DFT results

- Ga2InSbN4 in R3m: PBEsol (remark: without LO-TO splitting) top zone-centre optical mode 641 cm-1
- ScPtP in F-43m: MACE-MPA-0 (machine-learned potential) (remark: without LO-TO splitting) top zone-centre optical mode 246 cm-1
- B3PAsSb in P3m1: PET-MAD-S 1.6 (machine-learned potential) (remark: without LO-TO splitting) top zone-centre optical mode 742 cm-1
- ordered Mg0.75Cd0.25Te in P-43m, at 2 GPa: PBEsol (remark: without LO-TO splitting) top zone-centre optical mode 283 cm-1
- L12 Pd3Fe in Pm-3m, at 2.5 GPa: r²SCAN (remark: without LO-TO splitting) top zone-centre optical mode 225 cm-1
- ZnTaPt2 intermetallic in Pmm2: PET-OMAD-S (machine-learned potential) (remark: without LO-TO splitting) top zone-centre optical mode 192 cm-1
- CdZn3Hg2S5Se in Cm: HSE06 (remark: without LO-TO splitting) top zone-centre optical mode 316 cm-1
- CrB-type YGe in Cmcm: vdW-DF3-opt1 (remark: without LO-TO splitting) top zone-centre optical mode 214 cm-1
- Pt3Cd intermetallic in Pm-3m: GAM (remark: without LO-TO splitting) top zone-centre optical mode 189 cm-1
- YGa3N4 (yttrium gallium nitride) in Pmm2: r²SCAN (remark: without LO-TO splitting) top zone-centre optical mode 695 cm-1
- KRbTl2O2 in Cm, -1.6% biaxial strain in the (010) plane: r2SCAN+D3(BJ) (remark: without LO-TO splitting) top zone-centre optical mode 382 cm-1
- Ir3PtSn8 intermetallic in Pm-3m: SevenNet-l3i5 (machine-learned potential) (remark: without LO-TO splitting) top zone-centre optical mode 131 cm-1
- Zr2CN4 in P-3m1: LDA (remark: without LO-TO splitting) top zone-centre optical mode 2122 cm-1
- ordered Mg0.2Cd0.8Se0.6Te0.4 in R3m: r²SCAN (remark: without LO-TO splitting) top zone-centre optical mode 265 cm-1
- YAsTe in P4/nmm: MACE-MPA-0 (machine-learned potential) (remark: without LO-TO splitting) top zone-centre optical mode 153 cm-1
- MgCd2S3 (magnesium cadmium sulfide) in P-3m1, +4.5% biaxial strain in the (0001) plane: r2SCAN+D3(BJ) (remark: without LO-TO splitting) top zone-centre optical mode 301 cm-1
- LaScCuSi2 (lanthanum scandium copper silicide) in I-4m2: PBEsol (remark: without LO-TO splitting) top zone-centre optical mode 386 cm-1
- germanium tetrachloride (GeCl4) in C2/c, at 3 GPa: r2SCAN+D3(BJ) (remark: without LO-TO splitting) top zone-centre optical mode 465 cm-1
- lead orthosilicate (Pb2SiO4) in I4/mmm: vdW-DF3-opt2 (remark: without LO-TO splitting) top zone-centre optical mode 635 cm-1
- SnInAlSrO6 in R3, +2% biaxial strain in the (11-20) plane, other dimensions held: PBEsol (remark: without LO-TO splitting) top zone-centre optical mode 558 cm-1
- FrLi3S2 (francium lithium sulfide) in P-3m1: BLYP+D4+SOC (remark: without LO-TO splitting) top zone-centre optical mode 668 cm-1
- ordered BeSe0.25Te0.75 in P-4m2, at 2 GPa: PBEsol (remark: without LO-TO splitting) top zone-centre optical mode 573 cm-1
- LaCoNiAs2 (lanthanum cobalt nickel arsenide) in I-4m2, -2% uniaxial strain along [001]: PBEsol (remark: without LO-TO splitting) top zone-centre optical mode 254 cm-1
- Hf2Nb2Al3 intermetallic in P6/mmm: HISS (remark: without LO-TO splitting) top zone-centre optical mode 479 cm-1